Simulation summary

Y4PdZn (#123) / OFR2 / ΔEf: -0.38 eV atom⁻¹
ordered Mg0.5Zn0.5S (#122) / BLYP / cell volume per atom: 23.1 Å3/atom
rock-salt lead(II) selenide (#225), +4.5% shear strain between [110] and [001] / rVV10 / lowest ω_opt(Γ) (< 0 if imaginary): 29.33 cm-1
HfNbZnIn (#99) / mBEEF / ΔEf: -0.15 eV atom⁻¹
TiVMo2O6 (R3), +3.6% biaxial strain in the (0001) plane, other dimensions held / vdW-DF-C09 (remark: doubtful) / electronic density of states near the Fermi level (within about 0.2 eV): 0.476 states/eV per atom / spin polarisation of the electronic states near the Fermi level: -67.58 % / largest on-site spin moment: 1.619 Bohr magnetons
TaRu2Al3 (#99) / DFT-r2SCAN / bulk resistivity at room temperature: 51.6 micro-ohm cm
NbPt2 (#71), +0.8% biaxial strain in the (001) plane / PET-MAD-S 1.6 (machine-learned potential) / lowest ω_opt(Γ) (< 0 if imaginary): 96.38 cm-1
Ga7NAs6 (#160), on the lattice of Ga7NP6 / TASK / electronic density of states near the Fermi level (within about 0.4 eV): 0.026 states/eV per atom
AgCuAl (#40) / rev-vdW-DF2 / electronic density of states near the Fermi level (within about 0.2 eV): 0.260 states/eV per atom
PbSbTe3 (#11) / DFT (LDA) / calculated bandgap energy: 0.00 eV
In5Ni (#123) / DFT-r2SCAN / electronic density of states near the Fermi level (within about 0.2 eV): 0.525 states/eV per atom
Ca2CuB (R3m) / mBEEF (remark: doubtful: it includes the strain energy of another functional's geometry) / ΔEf: 0.11 eV atom⁻¹
HfTaSi2O7 (#5) / DFT (LDA) / calculated bandgap energy: 0.00 eV
Hf2TiS2Se4 (C2/m) / rev-vdW-DF2 / cell volume per atom: 23.2 Å3/atom
Zr2SnS2Se4 (#156), -2.4% uniaxial strain along [11-20] / HISS / calculated smallest valence-to-conduction band gap at the same k-point: 1.746 eV
CuZn2Ga (#194) / DFT-PBEsol / bulk modulus B: 98 GPa